amorphous InGaZnO₄, In atom (with a share of the trapped electrons; neighbours O at 2.16, 2.18 and 2.32 Å; H at 2.12 Å; nearest metal Zn at 2.63 Å; 1.94 Å from the defect) at an O vacancy holding one H (charge -1; as H on metal; the missing O was bonded to 2 In and 1 Zn; nearest metals In at 1.9 Å, Zn at 2.2 Å, In at 2.2 Å, Ga at 3.3 Å and Ga at 3.6 Å) / LAK on r2SCAN geometries (remark: such values missed their lab check, which had only other elements; a learned potential made the glass; it may ionize in a larger cell; metals trap two of the electrons, and in HSE06 such forms are almost never as stable as charge +1; includes a lasting rearrangement of the glass) / nuclear quadrupole interaction constant C_Q(¹¹⁵In) -380 MHz / η (EFG) 0.66